Simulation summary

According to B2GP-PLYP-D3(BJ)//ωB97X-D3(BJ), the gas-phase dissociative electron attachment e⁻ + tBuCHO → CH3C(CH2)(CH3)CHO + H⁻ (parent molecule: 2,2-dimethylpropanal) (remark: not checked against measurements) has a 0 K thermochemical threshold energy of 3.72 eV.

At the LAK on r2SCAN geometries level, an O atom (bonded to 3 In and 1 Zn; 3.97 Å from the defect) at an O vacancy holding one H (charge -1; as H on metal; the missing O was bonded to 3 In; nearest metals In at 1.9 Å, In at 2.0 Å, In at 2.4 Å, In at 2.7 Å and Zn at 4.0 Å) in amorphous oxide of In and Zn in the atomic ratio 5:1 (remark: such values missed their lab check; a learned potential made the glass; the structure isn't a minimum in HSE06; it may ionize in a larger cell; metals trap two of the electrons, and in HSE06 such forms are almost never as stable as charge +1; the sign means little, as η is near 1) shows a C_Q(¹⁷O) of -1.57 MHz.

At the scalar-relativistic Hartree-Fock level, an isolated neutral Br–In atom pair (lowest electronic state found, relative to the separate atoms) (remark: not checked against measurements) shows an E$_{int}$ at R = 2.2 Å of -2.055 eV.

According to r²SCAN, F on O's site in amorphous Ga-Zn oxide (Ga:Zn = 1:5) (at an O site originally bonded to Ga at 1.82 Å, Zn at 1.94 Å, Zn at 2.07 Å, Zn at 2.11 Å) (remark: a learned potential made the glass; not checked against measurements; one site in one model) has a reaction energy for filling the oxygen vacancy with ½F$_{2}$ (charge state 0 → +1, Fermi level at the CBM, negative if favorable) of -4.26 eV and a reaction energy for filling the oxygen vacancy with ½F$_{2}$ (charge state +2 → +1, Fermi level at the CBM, negative if favorable) of -4.51 eV.

According to LAK on r2SCAN geometries, an O atom (bonded to 2 In and 2 Ga; 3.56 Å from the defect) at interstitial H (charge +1; as a hydroxyl; nearest metals In at 2.6 Å, In at 2.8 Å, Ga at 2.8 Å, In at 2.9 Å and Ga at 3.1 Å) in amorphous In-Ga-Zn oxide (In:Ga:Zn = 2:1:1) (remark: such values missed their lab check; a learned potential made the glass) has a C_Q(¹⁷O) of -3.04 MHz.

At the B2GP-PLYP-D3(BJ)//ωB97X-D3(BJ) level, the gas-phase dissociative electron attachment e⁻ + TiOCl → TiCl⁻ + O (remark: not checked against measurements) shows a 0 K thermochemical threshold energy of 6.03 eV.

At the r²SCAN level, P at the Σ5 (001) twist grain boundary in fcc Cu (one solute atom per 0.64 nm²) (remark: only its sign was checked against measurements) shows a Rice-Wang ΔW$_{sep}$ per solute, no solute migration to a better surface site after cleavage (< 0 embrittling) of -0.47 eV and a W$_{sep}$(segregated) − W$_{sep}$(clean), as-cleaved solute position of -0.12 J m-2.

According to PBE0-D3(BJ)//ωB97X-D3(BJ), the pre-reaction complex of the gas-phase oxidative addition Mo(CO)5 + HCl → MoHCl(CO)5 (in the singlet electronic state) (remark: not checked against measurements) has a H − H(separated reactants) at 298 K of -54.3 kJ mol⁻¹.

According to r²SCAN, the Σ3 asymmetric tilt GB in fcc Ag, (441) plane of one grain facing (225) of the other, tilt axis [1$\bar{1}$0] (remark: not checked against measurements) has a work of separation W$_{sep}$ to relaxed, clean crystal surfaces of 1.90 J m-2 and a bulk work of separation W$_{sep}$ for the same planes as the GB of 2.11 J m-2.

According to HSE06 + Boltzmann transport with a constant relaxation time, BaAl2Si2 [Pnma] (r2SCAN structure, axes b < a < c) (remark: the same calculation in r2SCAN missed its lab check on Hall coefficients for a constant mean free path; its Fermi surface is small, so slight doping could change this greatly; the mean Hall coefficient's sign depends on the scattering that is assumed; so anisotropic that a polycrystal's value can lie far from the mean) has an ordinary R$_{H}$ at 295 K (H ∥ a, low-field limit, negative if electron-like) of 14.9 ×10⁻¹⁰ m³/C, an ordinary R$_{H}$ at 295 K (H ∥ b, low-field limit, negative if electron-like) of -78.6 ×10⁻¹⁰ m³/C, an ordinary Hall coefficient R$_{0}$ in the low-field limit (T = 295 K, H ∥ c, negative for electrons) of -290 ×10⁻¹⁰ m³/C and a directional mean of the ordinary Hall coefficient for ω$_{cτ}$ ≪ 1 at 295 K (R$_{H}$ < 0 for electrons) of -118 ×10⁻¹⁰ m³/C.

According to harmonic transition-state theory on rev-vdW-DF2, the reaction SiH2F2* → SiHF2* + H* on Si-terminated PtSi(011) (axes b < a < c) (remark: this method missed its lab check on barriers) has a log10 of the rate constant of the forward reaction in s⁻¹ at 200 °C of 8.5, a log10 of the rate constant of the forward reaction in s⁻¹ at 300 °C of 9.0, a log10 of the rate constant of the forward reaction in s⁻¹ at 400 °C of 9.4, a log₁₀(k_−1/s⁻¹), reverse step, per site with θ = 1 for each reacting adsorbate, T = 300 °C of -0.7 and a common logarithm of the reaction probability per molecule striking the surface from the gas at 300 °C of -4.3.

According to GGA-PBEsol, carbon atoms inserted at random interstitial positions in Ti [P6$_{3}$/mmc] (6.2 per 100 lattice sites) has a DOS at E$_{F}$ of 0.83 states/(eV atom).

At the transition-state theory on r2SCAN+rVV10 level, the etch step *In + *PH + HCl(g) + H2O(g) → *In-Cl + *PH-H + H2O(g) (HCl splitting its H-Cl bond over In and PH, with H2O as the proton's relay) on InP(100)-(2×2), ending in P dimers with one H each (1.39 nm² cell) (remark: not checked against measurements; a lower path may exist) shows a log10 of the first-order rate constant in s⁻¹ for reaction of the adsorbed reactant at 25 °C of 0.2, a log10 of the first-order rate constant in s⁻¹ for reaction of the adsorbed reactant at 250 °C of 5.3 and a log10 of the first-order rate constant in s⁻¹ for reaction of the adsorbed reactant at 600 °C of 8.0.

According to rev-vdW-DF2//r2SCAN+rVV10, the reaction N-H* + N-Hf(NMe2)3* → (N)2Hf(NMe2)2* + HNMe2 (later ligand exchange; following N-H* + Hf(NMe2)4 → N-Hf(NMe2)3* + HNMe2; the grafted Hf is bonded to one NH and one NH2 of the surface) on beta-Si$_{3}$N$_{4}$ (0001) surface, 6.0 NH$_{2}$/nm² + 6.0 NH/nm² (1.50 nm² cell) (remark: not checked against measurements) has an energy of reaction to the separated products of 0.71 eV, a ΔE$_{rxn}$ (separated products, best site found) of 0.30 eV, an energy of reaction to the adsorbed products (desorption not included) of 0.04 eV and a ΔE$_{des}$ of the gaseous product of 0.67 eV.

According to rev-vdW-DF2, a 3-layer stack of InSe in AbbA CaaC AbbA stacking (sites lettered from the bottom, anions in capitals, doped by two symmetric gates, carriers at 300 K, atoms held fixed) (remark: not checked against measurements; rough if the carriers fill a light pocket) has a Fermi level position with respect to the VBM for 3×10¹³ holes/cm² of 13 meV, a Fermi level position with respect to the VBM for 1×10¹³ holes/cm² of 49 meV, a Fermi level position with respect to the VBM for 0.3×10¹³ holes/cm² of 82 meV, a Fermi level position with respect to the CBM for 0.3×10¹³ electrons/cm² of 65 meV, a Fermi level position with respect to the CBM for 1×10¹³ electrons/cm² of 144 meV and a Fermi level position with respect to the CBM for 3×10¹³ electrons/cm² of 404 meV.

According to CCSD(T)//ωB97X-D3(BJ), the gas-phase dissociative ionization e⁻ + GeMe(OH)3 → GeMe(OH)2⁺ + OH + 2 e⁻ (remark: not checked against measurements) has a 0 K thermochemical threshold energy of 11.59 eV.

According to RPBE, the Si-terminated fluorite CoSi2(111) / C11b MoSi2(110) junction (listed from the bottom up, matched at 4:3 surface cells, strained by up to 2.2%, close-packed rows parallel) (remark: the same calculation in r2SCAN missed its lab check; an idealized interface; a lower structure may exist) has a work of adhesion between CoSi$_{2}$ (bottom) and MoSi$_{2}$ (top) of 1.99 J m-2.

At the HSE level, an interstitial H atom near the interface of a SiO$_{2}$ layer on Si(111) (0.1 Å into the amorphous SiO2 from interface 2, bonded to 2 Si at charge +1, bonded to 1 Si at charge -1) (remark: one site in one model; a metastable level; this method missed its lab check) shows a 0/-1 trap level above the valence band edge of amorphous SiO$_{2}$ of 4.51 eV and a (0/-1) charge transition level below the CBM of amorphous SiO$_{2}$ of 2.96 eV.

At the r2SCAN + transition-state theory with a kT/h prefactor level, germanium dangling bond with two Ge neighbors and one O neighbor, near the interface between Ge(001) and GeO$_{2}$ (0.9 Å into the Ge from interface 1, total charge 0, reaction: Ge-H + H′2 → Ge-H′ + HH′) (remark: one path at one site in one model; an end point may not be fully relaxed; more than one step, with one saddle converged; the path dips below its end; not checked against measurements) shows a base-10 logarithm of the reverse rate constant (s⁻¹) including zero-point energy at 125 °C of -20.4 and a base-10 logarithm of the reverse rate constant (s⁻¹) including zero-point energy at 400 °C of -6.5.

According to rev-vdW-DF2, the reaction SiH3Cl* → SiH3* + Cl* on Si-terminated NiSi2(111) precovered with 3.3 (EtCp) per nm² (1.54 nm² cell) (remark: not checked against measurements; the layer rearranges into a lower form than its reference; the layer has a lower arrangement that the search missed; the search may have missed a lower arrangement of the layer) has a ΔE$_{r}$ (each adsorbed species calculated separately) of -0.01 eV.

At the HSE06 on r2SCAN geometries level, H on N's site at the threading screw (c-type) dislocation in GaN [P63mc] (Burgers vector [0001], line along [0001], lowest core structure found, one defect per 10.4 Å of line) (remark: not checked against measurements) shows a most stable charge state at the dislocation core with the Fermi level at mid-gap of 1 e, a most stable charge state in the bulk with the Fermi level at mid-gap of 2 e, an ε(+2/+1) − E$_{VBM}$,bulk at the core of 1.59 eV, an ε(+1/0) − E$_{VBM}$,bulk at the core of 1.63 eV, an ε(0/-1) − E$_{VBM}$,bulk at the core of 3.01 eV and a charge transition level ε(+2/0) in the bulk, relative to the VBM of 2.28 eV.

According to LAK + Boltzmann transport with a constant mean free path, Pb$_{3}$Sr$_{2}$ [P4/mbm] (r2SCAN structure) (remark: not checked against measurements) has a three-axis-averaged transverse orbital Δρ/ρ(0) at Bℓ = 100 T nm (ℓ the mean free path) of 2.4 %, a three-axis-averaged transverse orbital Δρ/ρ(0) at Bℓ = 1000 T nm (ℓ the mean free path) of 42 %, a three-axis-averaged longitudinal orbital magnetoresistance at Bλ = 100 T·nm of 1.1 % and a three-axis-averaged longitudinal orbital magnetoresistance at Bλ = 1000 T·nm of 15 %.

At the PBEsol + dilute-defect thermodynamics level, Mo$_{5}$Si$_{3}$ [I4/mcm] (0.2 at.% excess Mo) (remark: the same calculation in r2SCAN missed its lab check on diffusion in compounds) shows an effective diffusion activation energy, Mo vacancy mechanism, c direction, 300 °C, including vacancy formation and migration of 3.71 eV, an effective diffusion activation energy, Si vacancy mechanism, c direction, 300 °C, including vacancy formation and migration of 1.77 eV, an apparent c-axis diffusion activation energy at 300 °C, Mo antisite–vacancy complex mechanism, formation plus migration of 4.58 eV, an apparent c-axis diffusion activation energy at 300 °C, Si antisite–vacancy complex mechanism, formation plus migration of 6.94 eV, an effective activation energy of Mo interstitial diffusion along the c axis at 300 °C (formation + migration) of 6.52 eV and an effective activation energy of Si interstitial diffusion along the c axis at 300 °C (formation + migration) of 5.78 eV.

According to r²SCAN, H in an interstitial position neighboring N at the O position (H$_\text{i}$–N$_\text{O}$) in monoclinic HfO$_{2}$ (on the O site with 3 Hf neighbours at a mean 2.08 Å, net spin 1 μB at charge +3 and 0 μB at charge +2, in a metastable form at charge +3) (remark: it has rearranged away from the named sites; one charge is never the lowest (negative U); the pair isn't bound at some charges; one charge would lose its carrier to a band) has an offset ΔQ of the potential energy curve minima for charge states +3 and +2 of 2.38 amu^½ Å and a maximum atomic displacement between charge states +3 and +2 of 0.16 Å.